When gaseous Zr(NEtMe)3 (name: tris(ethylmethylamido)zirconium) is calculated with ωB97M-V//ωB97X-D3(BJ), the change in the cation's energy on relaxing from the neutral's geometry (the cation is rearranged) is -0.47 eV. We ran ωB97M-V//ωB97X-D3(BJ) on gaseous SeCl(OEt) (name: chloro(ethoxo)selenium) and found that its change in the cation's energy on relaxing from the neutral's geometry is -0.35 eV and its change in the anion's energy on relaxing from the neutral's geometry is -1.57 eV. When gaseous Ru(CO)2(PH3) (name: dicarbonyl(phosphine)ruthenium) is calculated with ωB97M-V//ωB97X-D3(BJ), the change in the cation's energy on relaxing from the neutral's geometry is -0.26 eV and the change in the anion's energy on relaxing from the neutral's geometry is -0.23 eV. We ran ωB97M-V//ωB97X-D3(BJ) on gaseous Cd(OH)2 (name: dihydroxocadmium) and found that its change in the cation's energy on relaxing from the neutral's geometry is -0.34 eV and its change in the anion's energy on relaxing from the neutral's geometry is -0.58 eV. When gaseous SiMeF3 (name: trifluoro(methyl)silane) is calculated with ωB97M-V//ωB97X-D3(BJ), the change in the cation's energy on relaxing from the neutral's geometry is -1.30 eV. When gaseous GeMe3Cl (name: chlorotrimethylgermane) is calculated with ωB97M-V//ωB97X-D3(BJ), the change in the cation's energy on relaxing from the neutral's geometry is -0.72 eV. We ran ωB97M-V//ωB97X-D3(BJ) on gaseous GeF(OH)2 (name: fluorodihydroxogermanium) and found that its change in the cation's energy on relaxing from the neutral's geometry is -1.30 eV and its change in the anion's energy on relaxing from the neutral's geometry is -0.94 eV. We ran ωB97M-V//ωB97X-D3(BJ) on gaseous SnFCl2 (name: dichlorofluorotin) and found that its change in the cation's energy on relaxing from the neutral's geometry is -1.01 eV and its change in the anion's energy on relaxing from the neutral's geometry is -0.74 eV. We ran ωB97M-V//ωB97X-D3(BJ) on gaseous Fe(allyl)2 (name: bis(allyl)iron) and found that its change in the cation's energy on relaxing from the neutral's geometry (the cation is rearranged) is -0.89 eV. We ran ωB97M-V//ωB97X-D3(BJ) on gaseous SiHF2I (name: difluoroiodosilane) and found that its change in the cation's energy on relaxing from the neutral's geometry is -0.40 eV. We ran ωB97M-V//ωB97X-D3(BJ) on gaseous Ga(OEt)3 (name: triethoxogallium) and found that its change in the cation's energy on relaxing from the neutral's geometry is -0.76 eV. We ran ωB97M-V//ωB97X-D3(BJ) on gaseous AsH2(SH) (name: (sulfanyl)arsine) and found that its change in the cation's energy on relaxing from the neutral's geometry is -0.55 eV. We ran ωB97M-V//ωB97X-D3(BJ) on gaseous BMe(OH)2 (name: dihydroxy(methyl)borane) and found that its change in the cation's energy on relaxing from the neutral's geometry is -1.19 eV. We ran ωB97M-V//ωB97X-D3(BJ) on gaseous InMe3 (name: trimethylindium (TMIn)) and found that its change in the cation's energy on relaxing from the neutral's geometry is -1.06 eV. We ran ωB97M-V//ωB97X-D3(BJ) on gaseous Ge(SiH3) (name: (silyl)germanium) and found that its change in the cation's energy on relaxing from the neutral's geometry is -0.12 eV and its change in the anion's energy on relaxing from the neutral's geometry is -0.12 eV. We ran ωB97M-V//ωB97X-D3(BJ) on gaseous NEtMe (name: ethylmethylaminyl radical) and found that its change in the cation's energy on relaxing from the neutral's geometry (the cation is rearranged) is -4.20 eV and its change in the anion's energy on relaxing from the neutral's geometry is -0.12 eV.